Calculations on thermal atomic layer deposition of W on W(110) from WO2Cl2 and CH3CH2OH, with WO2Cl2 dosed first (doses: 10 Pa for 2 s then 100 Pa for 10 s, with 5 s purges) with a mean-field microkinetic model on RPBE//rev-vdW-DF2 (worse than guessing on published processes) (remark: this model missed its lab check; saturation is unsure, as dense layers rebuild the surface; no growth of W; that may be false, as this functional puts deposition too far uphill) yield a net growth per cycle of tungsten at a deposition temperature of 100 °C of 0.00 atoms/nm², a net growth per cycle of tungsten at a deposition temperature of 200 °C of 0.00 atoms/nm², a net growth per cycle of tungsten at a deposition temperature of 300 °C of 0.00 atoms/nm² and a net growth per cycle of tungsten at a deposition temperature of 400 °C of 0.00 atoms/nm².